First-principles data

Fe2GaAl (I4/mmm); DFT-r2SCAN; bulk modulus 136 GPa